P4mm BaTiO3(100) on R-3m AgScO2(01-12)
functional: r2SCAN+rVV10 with HSE06 band edges
VBO (BaTiO3 − AgScO2): -1.10 eV
CBO (BaTiO3 − AgScO2): -1.34 eV